Computed values

Co at the Σ3 (111)[1-10] symmetric tilt grain boundary (coherent twin) in fcc Cu, 1.51 solute atoms per nm² by RPBE (remark: the same calculation in r2SCAN missed its lab check; the solute's site lies off the boundary plane) => impurity segregation energy at its preferred segregation site, relative to its preferred site in bulk copper (negative if bound) 0.01 eV